DFT results

compound; symmetry; functional; remark; calculated VBM–CBM gap [eV]
monoclinic S₄SnZr; P2/m, No. 10; r2SCAN+rVV10; doubtful: so small a gap may close between the k-points; 0.02